Calculated properties

A15 Nb₃Pt in Pm3̄n, #223, Pd_Pt center, sublattice concentration 1/8 / DFT-PBEsol (remark: doubtful) / density of states within about 0.4 eV of the Fermi level: 1.047 states/eV per atom